DFT results

compound, system, theory, result
first transition state in the aqueous oxidation of the Si-Si bond of SiF3-SiH2BH3⁻ (a cluster model of boron-doped silicon) by peracetic acid, "3 further explicit waters, etchant at 1 mol/L, multistep oxidation; at this point: Si-O forms and H transfer", ωB97M-V/SMD//B3LYP-D4, bond order (Wiberg) of the Si–Si linkage to the departing fragment 0.91; net atomic charge of the silicon centre from intrinsic atomic orbitals 1.59 e; IAO charge on the leaving Si 0.27 e; Wiberg bond index of the forming Si–O bond 0.30
"first intermediate in the aqueous cleavage of the Si-Si bond of SiHF-Si on an edge of a ten-atom cage cut from silicon and capped with H, as on a (100) face (a cluster model of silicon) by F⁻ with NH4⁺", "3 further explicit waters, etchant at 1 mol/L, its parts already together, associative path; at this point: adduct", ωB97M-V/SMD//B3LYP-D4, bond order (Wiberg) of the Si–Si linkage to the departing fragment 0.94; net atomic charge of the silicon centre from intrinsic atomic orbitals 0.83 e; IAO charge on the leaving Si -0.01 e
Si-Si bond oxidation intermediate of SiH(SiH3)F-SiH3 (cluster model of Si) with ClO⁻ in aqueous solution, "3 further explicit waters, etchant at 1 mol/L, multistep oxidation; at this point: adduct", ωB97M-V/SMD//B3LYP-D4, bond order (Wiberg) of the Si–Si linkage to the departing fragment 0.93; net atomic charge of the silicon centre from intrinsic atomic orbitals 0.75 e; IAO charge on the leaving Si 0.33 e; Wiberg index of the Si–O bond just formed 0.40
first intermediate in the aqueous cleavage of the Si-Si bond of SiH3-SiH3 (a cluster model of silicon) by OH⁻, "6 further explicit waters, etchant at 1 mol/L, associative path; at this point: adduct", ωB97M-V/SMD//B3LYP-D4, bond order (Wiberg) of the Si–Si linkage to the departing fragment 0.96; net atomic charge of the silicon centre from intrinsic atomic orbitals 0.56 e; IAO charge on the leaving Si 0.31 e; Wiberg index of the Si–O bond just formed 0.36